{"compound": "Pd3Ge", "space_group": "Pm-3m", "system": "on the lattice of Pd3Sn", "method": "DFT-r2SCAN", "remark": "without LO-TO splitting", "highest phonon wavenumber at q = 0 (without LO–TO splitting) [cm-1]": 180}